crystal & space group & theory & result \\
\hline
La$_3$InS$_6$ (lanthanum indium sulfide) & P2$_1$2$_1$2 & r²SCAN & La 5d PDOS per atom integrated over occupied states 1.7; La 4f PDOS per atom integrated over occupied states 0.2; VBM-referenced center of mass of the occupied La 4f partial DOS -1.51 eV; In 5s PDOS per atom integrated over occupied states 0.9; VBM-referenced center of mass of the occupied In 5s partial DOS -5.99 eV; In 5p PDOS per atom integrated over occupied states 1.5 \\
Sr6Ga2RuO12 & C2/m & r²SCAN & O 2p PDOS per atom integrated over occupied states 5.1; VBM-referenced center of mass of the occupied O 2p partial DOS -1.95 eV \\
C$_2$H$_2$BrN$_3$ & Pbca & r²SCAN+rVV10 & C 2p PDOS per atom integrated over occupied states 2.3; VBM-referenced center of mass of the occupied C 2p partial DOS -5.01 eV; H 1s PDOS per atom integrated over occupied states 0.6; VBM-referenced center of mass of the occupied H 1s partial DOS -7.26 eV; N 2p PDOS per atom integrated over occupied states 3.5; VBM-referenced center of mass of the occupied N 2p partial DOS -4.26 eV \\
tin(II) metaphosphate & C222$_1$ & r²SCAN & O 2p PDOS per atom integrated over occupied states 4.9; VBM-referenced center of mass of the occupied O 2p partial DOS -3.99 eV \\
intermetallic V$_3$Cr$_2$Fe & P4/mmm & r²SCAN & V 3d PDOS per atom integrated over occupied states 3.9; vanadium 3d band centre (filled states only, Fermi level at zero) -1.82 eV; Cr 3d PDOS per atom integrated over occupied states 5.2; chromium 3d band centre (filled states only, Fermi level at zero) -1.70 eV; Fe 3d PDOS per atom integrated over occupied states 6.8; iron 3d band centre (filled states only, Fermi level at zero) -2.75 eV \\
Hf$_2$ON$_2$ & Cc & r²SCAN & Hf 5d PDOS per atom integrated over occupied states 1.9; VBM-referenced center of mass of the occupied Hf 5d partial DOS -3.19 eV; O 2p PDOS per atom integrated over occupied states 5.0; VBM-referenced center of mass of the occupied O 2p partial DOS -3.85 eV; N 2p PDOS per atom integrated over occupied states 4.2; VBM-referenced center of mass of the occupied N 2p partial DOS -2.01 eV \\
intermetallic Sr$_3$AuIn$_3$ & C2/m & r²SCAN & Au 5d PDOS per atom integrated over occupied states 9.7; gold 5d band centre (filled states only, Fermi level at zero) -4.70 eV; In 5s PDOS per atom integrated over occupied states 1.5; indium 5s band centre (filled states only, Fermi level at zero) -5.17 eV; In 5p PDOS per atom integrated over occupied states 2.7; indium 5p band centre (filled states only, Fermi level at zero) -1.60 eV \\
Sr$_3$Pd$_3$Sb (strontium palladium antimonide) & Cmcm & r²SCAN & Pd 4d PDOS per atom integrated over occupied states 9.6; palladium 4d band centre (filled states only, Fermi level at zero) -2.80 eV; Sb 5s PDOS per atom integrated over occupied states 1.7; antimony 5s band centre (filled states only, Fermi level at zero) -9.61 eV; Sb 5p PDOS per atom integrated over occupied states 4.1; antimony 5p band centre (filled states only, Fermi level at zero) -2.97 eV \\
Y2Rh6Si & Fm-3m & r²SCAN & Y 4d PDOS per atom integrated over occupied states 2.0; yttrium 4d band centre (filled states only, Fermi level at zero) -2.46 eV; Rh 4d PDOS per atom integrated over occupied states 8.4; rhodium 4d band centre (filled states only, Fermi level at zero) -2.44 eV; Si 3p PDOS per atom integrated over occupied states 2.6; silicon 3p band centre (filled states only, Fermi level at zero) -4.29 eV \\
LuCuZrS$_4$ (lutetium copper zirconium sulfide) & Imma & r²SCAN & S 3p PDOS per atom integrated over occupied states 4.7; VBM-referenced center of mass of the occupied S 3p partial DOS -3.27 eV \\
Fr$_2$NaCoF$_6$ (francium sodium cobalt fluoride) & C2/m & r²SCAN+U & Co 3d PDOS per atom integrated over occupied states 6.6; VBM-referenced center of mass of the occupied Co 3d partial DOS -4.26 eV; F 2p PDOS per atom integrated over occupied states 5.7; VBM-referenced center of mass of the occupied F 2p partial DOS -1.80 eV \\
MgCuAu4Zn2 & R-3m & r²SCAN & Cu 3d PDOS per atom integrated over occupied states 9.8; copper 3d band centre (filled states only, Fermi level at zero) -2.61 eV; Au 5d PDOS per atom integrated over occupied states 9.8; gold 5d band centre (filled states only, Fermi level at zero) -5.06 eV; Zn 3d PDOS per atom integrated over occupied states 10; zinc 3d band centre (filled states only, Fermi level at zero) -7.82 eV \\
La3ScSn2 & Immm & r²SCAN & Sn 5s PDOS per atom integrated over occupied states 1.4; tin 5s band centre (filled states only, Fermi level at zero) -7.05 eV; Sn 5p PDOS per atom integrated over occupied states 3.1; tin 5p band centre (filled states only, Fermi level at zero) -1.69 eV \\
CsAcSiSe$_4$ & P2$_1$/m & r²SCAN+rVV10 & Cs 5p PDOS per atom integrated over occupied states 6.0; VBM-referenced center of mass of the occupied Cs 5p partial DOS -7.73 eV; Ac 6d PDOS per atom integrated over occupied states 1.7; Ac 5f PDOS per atom integrated over occupied states 0.4; VBM-referenced center of mass of the occupied Ac 5f partial DOS -2.04 eV; Si 3p PDOS per atom integrated over occupied states 2.3 \\
Sc$_5$HfC$_4$ (scandium hafnium carbide) & C2/m & r²SCAN & Sc 3d PDOS per atom integrated over occupied states 1.7; Hf 5d PDOS per atom integrated over occupied states 2.7; C 2p PDOS per atom integrated over occupied states 3.5; carbon 2p band centre (filled states only, Fermi level at zero) -2.16 eV \\
Sr$_2$PdAu$_4$Ge$_3$ (strontium palladium gold germanide) & P$\bar{4}$m2 & r²SCAN & Pd 4d PDOS per atom integrated over occupied states 9.5; palladium 4d band centre (filled states only, Fermi level at zero) -2.22 eV; Au 5d PDOS per atom integrated over occupied states 9.6; gold 5d band centre (filled states only, Fermi level at zero) -4.98 eV; Ge 4s PDOS per atom integrated over occupied states 1.7; germanium 4s band centre (filled states only, Fermi level at zero) -8.60 eV \\
intermetallic Ag$_2$Zn & P$\bar{3}$m1 & r²SCAN & Ag 4d PDOS per atom integrated over occupied states 9.9; silver 4d band centre (filled states only, Fermi level at zero) -5.00 eV; Zn 3d PDOS per atom integrated over occupied states 10; zinc 3d band centre (filled states only, Fermi level at zero) -7.63 eV \\
intermetallic CuZn$_3$ & P6$_3$/mmc & r²SCAN & Cu 3d PDOS per atom integrated over occupied states 9.8; copper 3d band centre (filled states only, Fermi level at zero) -3.51 eV; Zn 3d PDOS per atom integrated over occupied states 10; zinc 3d band centre (filled states only, Fermi level at zero) -7.92 eV \\
IrGaGe$_2$ (iridium gallium germanide) & Cmcm & r²SCAN & Ir 5d PDOS per atom integrated over occupied states 8.0; iridium 5d band centre (filled states only, Fermi level at zero) -3.98 eV; Ga 4s PDOS per atom integrated over occupied states 1.3; gallium 4s band centre (filled states only, Fermi level at zero) -6.53 eV; Ga 4p PDOS per atom integrated over occupied states 1.8; gallium 4p band centre (filled states only, Fermi level at zero) -5.25 eV \\
BaCaSnCl$_6$ (barium calcium tin chloride) & P$\bar{3}$1c & r²SCAN+rVV10 & Ba 5p PDOS per atom integrated over occupied states 6.0; VBM-referenced center of mass of the occupied Ba 5p partial DOS -11.76 eV; Sn 5s PDOS per atom integrated over occupied states 2.0; VBM-referenced center of mass of the occupied Sn 5s partial DOS -4.22 eV; Sn 5p PDOS per atom integrated over occupied states 1.3; Cl 3p PDOS per atom integrated over occupied states 5.7 \\
C15H15F2N3O4S & P-1 & r²SCAN+rVV10 & C 2p PDOS per atom integrated over occupied states 2.7; VBM-referenced center of mass of the occupied C 2p partial DOS -5.24 eV; H 1s PDOS per atom integrated over occupied states 0.6; VBM-referenced center of mass of the occupied H 1s partial DOS -6.10 eV; O 2p PDOS per atom integrated over occupied states 4.6; VBM-referenced center of mass of the occupied O 2p partial DOS -3.45 eV \\
intermetallic NbMo$_6$Cr & Amm2 & r²SCAN & Nb 4d PDOS per atom integrated over occupied states 4.2; niobium 4d band centre (filled states only, Fermi level at zero) -2.61 eV; Mo 4d PDOS per atom integrated over occupied states 5.2; molybdenum 4d band centre (filled states only, Fermi level at zero) -2.77 eV; Cr 3d PDOS per atom integrated over occupied states 5.0; chromium 3d band centre (filled states only, Fermi level at zero) -2.02 eV \\
Ba$_3$HfTi$_2$O$_9$ (barium hafnium titanium oxide) & P$\bar{3}$m1 & r²SCAN & O 2p PDOS per atom integrated over occupied states 5.1; VBM-referenced center of mass of the occupied O 2p partial DOS -1.92 eV \\
Ca$_7$RhN$_6$ (calcium rhodium nitride) & Ibam & r²SCAN & Rh 4d PDOS per atom integrated over occupied states 7.3; VBM-referenced center of mass of the occupied Rh 4d partial DOS -3.78 eV; N 2p PDOS per atom integrated over occupied states 4.6; VBM-referenced center of mass of the occupied N 2p partial DOS -2.03 eV \\
AuBi2 & Fm-3m & r²SCAN+rVV10 & Au 5d PDOS per atom integrated over occupied states 9.6; gold 5d band centre (filled states only, Fermi level at zero) -5.09 eV; Bi 6s PDOS per atom integrated over occupied states 2.0; bismuth 6s band centre (filled states only, Fermi level at zero) -11.06 eV; Bi 6p PDOS per atom integrated over occupied states 3.2; bismuth 6p band centre (filled states only, Fermi level at zero) -3.32 eV \\
Na4SnTe4 & P212121 & r²SCAN+rVV10 & Sn 5s PDOS per atom integrated over occupied states 1.3; VBM-referenced center of mass of the occupied Sn 5s partial DOS -7.66 eV; Sn 5p PDOS per atom integrated over occupied states 2.3; Te 5s PDOS per atom integrated over occupied states 1.8; VBM-referenced center of mass of the occupied Te 5s partial DOS -10.21 eV; Te 5p PDOS per atom integrated over occupied states 4.8 \\
In$_2$AlF$_9$ (indium aluminum fluoride) & P321 & r²SCAN & F 2p PDOS per atom integrated over occupied states 5.7; VBM-referenced center of mass of the occupied F 2p partial DOS -1.38 eV \\
C$_6$H$_4$ClIO$_2$S & P2$_1$/c & r²SCAN+rVV10 & C 2p PDOS per atom integrated over occupied states 2.8; VBM-referenced center of mass of the occupied C 2p partial DOS -4.54 eV; H 1s PDOS per atom integrated over occupied states 0.7; VBM-referenced center of mass of the occupied H 1s partial DOS -5.53 eV; O 2p PDOS per atom integrated over occupied states 4.7; VBM-referenced center of mass of the occupied O 2p partial DOS -3.87 eV \\
EuOs4B4 & P42/n & r²SCAN & Eu 5d PDOS per atom integrated over occupied states 1.8; europium 5d band centre (filled states only, Fermi level at zero) -3.51 eV; Eu 4f PDOS per atom integrated over occupied states 6.7; europium 4f band centre (filled states only, Fermi level at zero) -0.55 eV; Os 5d PDOS per atom integrated over occupied states 6.8; osmium 5d band centre (filled states only, Fermi level at zero) -3.53 eV \\
NbV$_2$As$_3$ (niobium vanadium arsenide) & Pmc2$_1$ & r²SCAN & As 4p PDOS per atom integrated over occupied states 3.7; arsenic 4p band centre (filled states only, Fermi level at zero) -3.70 eV \\
ZnIn$_2$Po$_4$ & I$\bar{4}$ & r²SCAN+rVV10 & Zn 3d PDOS per atom integrated over occupied states 10; VBM-referenced center of mass of the occupied Zn 3d partial DOS -7.04 eV; In 5s PDOS per atom integrated over occupied states 1.2; VBM-referenced center of mass of the occupied In 5s partial DOS -5.55 eV; In 5p PDOS per atom integrated over occupied states 1.7; VBM-referenced center of mass of the occupied In 5p partial DOS -4.00 eV \\
ordered CaIrIn$_{1.5}$Ga$_{0.5}$ & Cm & r²SCAN & Ir 5d PDOS per atom integrated over occupied states 8.3; iridium 5d band centre (filled states only, Fermi level at zero) -2.29 eV; In 5s PDOS per atom integrated over occupied states 1.2; indium 5s band centre (filled states only, Fermi level at zero) -5.75 eV; In 5p PDOS per atom integrated over occupied states 2.3; indium 5p band centre (filled states only, Fermi level at zero) -2.97 eV \\